Calculated properties

Crystal & Symmetry & Case & Theory & Remark & Result \\
\hline
PdNi2 & Immm & - & EAM (force field) & without LO-TO splitting & highest Γ-point phonon frequency 244 cm-1 \\
TiSiC$_2$ & P6$_3$mc & (0001) in-plane biaxial strain of -1% & PET-MAD-S 1.6 (machine-learned potential) & - & energy relative to the unstrained structure 2.585 meV atom⁻¹; avg. in-plane stress (+ = tension) -3.553 GPa \\